Computed values

- rhombohedral Sn4 Ti7 (No. 166), (02-21) surface: BEEF-vdW, on RPBE's structures BEEF-vdW chlorine adsorption energy E_ads -2.55 eV
- trigonal Na1 Ni2 S2 (No. 164), (10-11) surface: BEEF-vdW, on RPBE's structures BEEF-vdW chlorine adsorption energy E_ads -0.78 eV
- Ti2Ge (I4/mmm), (001) surface, slab: large: BEEF-vdW, on RPBE's structures BEEF-vdW chlorine adsorption energy E_ads -2.01 eV, E_ads of OH (BEEF-vdW) -1.46 eV, ΔE_Cl* − ΔE_OH* (BEEF-vdW) -0.55 eV
- Mg7In2 (C2/m), (11-3) surface, slab: large: BEEF-vdW, on RPBE's structures BEEF-vdW chlorine adsorption energy E_ads -2.04 eV, E_ads of OH (BEEF-vdW) -1.89 eV, ΔE_Cl* − ΔE_OH* (BEEF-vdW) -0.16 eV